H2(ads) → 2 H(ads) on Mo(110) covered with 7.1 CO nm⁻², slab cell with a surface area of 1.12 nm² by r²SCAN+rVV10//rev-vdW-DF2 (remark: not checked against measurements) -> surface reaction energy ΔE, each adsorbate in its own cell -0.97 eV
water-induced In–P bond scission in aqueous In(OH)2(H2O)-PH2 (a molecular model of InP), hydrolysis pathway, in pure water, 2 extra water molecules treated explicitly by ωB97M-V/SMD//B3LYP-D4 (remark: this method missed its lab check; the metal has fewer neighbors than in many solids, so may react far more easily than its film; the metal may hold too few waters; ωB97M-V's barriers on metals are below measured ones) -> ΔG‡ at 25 °C (maximum rise in G from the reactants or any prior minimum) 95.0 kJ mol⁻¹, base-10 logarithm of the per-bond Eyring rate (s⁻¹) in neat water at 25 °C -3.9
Al3Sc in Pm-3m, no. 221, Si in solid solution, chemical potentials bounded by the elemental phases or spontaneous vacancy formation, competing compounds not considered by RPBE on r²SCAN geometries (remark: the same calculation in r2SCAN missed its lab check) -> equilibrium activation energy for diffusion by the Al vacancy mechanism, relative to its most stable site (Al-rich limit) 2.19 eV, Q (V_Al mechanism, equilibrium, Sc-rich, from the most stable site) 1.60 eV
Si(001)-(2×1)-H surface with SB steps (rebonded), reaction SiCl2(g) + H* → SiHCl2* (insertion in a surface bond) at a surface Si atom that is rebonded to a step, in-plane supercell area 4.73 nm² by transition-state theory on r²SCAN+rVV10 (remark: not checked against measurements) -> lg(k/s⁻¹), adsorbed state → TS, at 800 °C 9.3, lg(k/s⁻¹), adsorbed state → TS, at 1000 °C 9.7
AlN, Al monovacancy (V(Al)), charge 0, spin 3/2, about C3v symmetry, nucleus: Al with 4 N at 1.89 to 1.91 Å, 5.94 Å from the atom with the most spin by HSE06 -> quadrupole coupling constant CQ(²⁷Al) 2.73 MHz, electric field gradient asymmetry parameter 0.00, integrated spin magnetization in the atom's Voronoi volume -0.001 electrons, atomic p spin population ρp (PAW sphere) -0.001 electrons
oxygen vacancy (V_O) in amorphous gallium zinc oxide with Ga:Zn = 5:1, Δμ = 0 relative to ½O2, EF = CBM, sample 4 with 174 atoms by r2SCAN (remark: a learned potential made the glass; not checked against measurements) -> formation energy E^f[X^q] of the lowest-energy site, q = +2 3.61 eV, formation energy E^f[X^q] of the lowest-energy site, q = 0 2.74 eV
gaseous TaFCl4, name: tetrachlorofluorotantalum by ωB97M-V without VV10//ωB97X-D3(BJ) -> μ_tot 0.13 D
SiH3SiH2SiH2 on (131)-oriented C54 TiSi2 with a mixed Si/Ti terminating layer (crystal axes chosen so that a < b < c) by rev-vdW-DF2 (remark: a bond is so stretched that an adsorbate may be little more than its pieces) -> Bader charge on the adsorbate (net) -0.82 e, ΔWF on adsorption, 1.11 nm² per adsorbate 0.13 eV, highest unscaled harmonic adsorbate frequency ω_max 2149 cm^-1
InGaZnO4 in P2/m, Mg on Zn's site, with its cations ordered, in its lowest form at each charge by HSE06 (remark: not checked against measurements) -> P_min (q = 0), lowest principal value of the elastic dipole tensor Pij (P > 0 for expansion) -1.4 eV, middle principal value of the elastic dipole tensor Pij at q = 0 (positive = expands the crystal) -0.5 eV, maximum eigenvalue of the elastic dipole tensor Pij for q = 0 (positive = expansive) 0.0 eV
O_i near the a-Al2O3/a-InGaZnO4 interface, depth of 0.5 Å in amorphous InGaZnO4 from interface 1, 1 O neighbor(s) in charge state +2, 2 Ga and 1 Zn neighbor(s) in charge state -2 by HSE06 (remark: one site in one model) -> net spin moment of the cell at charge 0 0.00 μB, distance from the O atom to its nearest bonded neighbour, O, charge state 0 1.421 angstrom, IAO charge of the O atom, charge state 0 -0.51 e
aqueous-phase [In(C6H5O)(H2O)5]2+, octahedral, singlet, ligand bound by 1 phenolic O; ligand, in any protonation state: phenolate by ωB97M-V/SMD//B3LYP-D4 with 12 explicit outer waters -> total IAO charge of the explicit outer hydration shell 0.69 e
(2×2)-O/Ru(0001) (0.25 ML, hcp hollow), Cl atom (in ClHSi; bonded to Si, and to Ru of the surface) of reacted SiH3Cl (split into ClHSi (on O and Ru) and 2 × H (on Ru)), θ = 0.99 nm⁻² by RPBE ΔSCF on r²SCAN+rVV10 geometries (remark: its lab check passed, but had no case like this; other products may be lower) -> EB(Cl 2p3/2) (EF = 0, calibrated to one experimental line) 198.98 eV